First-principles data

At the r2SCAN level, the Σ99 (557)[1-10] symmetric tilt grain boundary in fcc Ir (remark: a lower structure may exist) shows a shortest Ir-Ir distance of 2.57 Å.